[hybrid DFT (HSE06)] rutile tin(IV) oxide, aluminum replacing tin paired with nitrogen replacing oxygen, charge -1, spin 1/2, about C2v symmetry, nucleus: N with 1 Al at 2.03 Å and 2 Sn at 2.11 Å, part of the defect and with the most spin: site-projected net spin of p character (PAW sphere) = 0.585 electrons
[hybrid DFT (HSE06)] MgO [Fm-3m], B on Mg's site next to Na on Mg's site, charge -1, spin 1/2, about Cs symmetry, nucleus: O with 1 B at 1.57 Å and 5 Mg at 2.08 to 2.32 Å, 1.57 Å from the atom with the most spin: site-projected net spin of p character (PAW sphere) = 0.018 electrons
[hybrid DFT (HSE06)] monoclinic zirconium(IV) oxide [No. 14], fluorine replacing oxygen paired with scandium replacing zirconium, charge +1, spin 1/2, on the O site with 3 Zr at a mean 2.09 Å, about C1 symmetry, nucleus: O with 3 Zr at 2.04 to 2.22 Å, 2.69 Å from the atom with the most spin: site-projected net spin of p character (PAW sphere) = 0.058 electrons
[hybrid DFT (HSE06)] hafnium(IV) silicate (HfSiO4) [No. 141], silicon on the hafnium site paired with silicon on the hafnium site, charge +3, spin 3/2, about C1 symmetry, nucleus: O with 1 Si at 1.68 Å and 1 Hf at 2.18 Å, 2.82 Å from the atom with the most spin: site-projected net spin of p character (PAW sphere) = 0.665 electrons
[hybrid DFT (HSE06)] h-boron nitride, aluminum replacing boron paired with a nitrogen vacancy, at the measured lattice, charge 0, spin 1/2, about C2 symmetry, nucleus: N with 2 B at 1.41 to 1.43 Å and 1 Al at 1.79 Å, 2.9 Å from the atom with the most spin, mean of 2 alike: site-projected net spin of p character (PAW sphere) = 0.006 electrons
[hybrid DFT (HSE06)] monoclinic HfO2 [P21/c], Ca on Hf's site next to interstitial Li, charge 0, spin 1/2, about C1 symmetry, nucleus: O with 3 Hf at 2.11 to 2.15 Å and 1 O at 2.29 Å, 2.29 Å from the atom with the most spin (remark: this charge is never the stable one): site-projected net spin of p character (PAW sphere) = 0.327 electrons
[hybrid DFT (HSE06)] alpha-Al2O3 [R-3c], Hf on Al's site next to interstitial H, charge -1, spin 1/2, about C1 symmetry, nucleus: O with 4 Al at 1.84 to 1.98 Å, 3.2 Å from the atom with the most spin: site-projected net spin of p character (PAW sphere) = 0.007 electrons
[hybrid DFT (HSE06)] gallium monophosphide (GaP), nitrogen replacing phosphorus paired with oxygen replacing phosphorus, charge 0, spin 1/2, about Cs symmetry, nucleus: O with 3 Ga at 1.98 to 2.00 Å, part of the defect, 3.08 Å from the atom with the most spin: site-projected net spin of p character (PAW sphere) = 0.026 electrons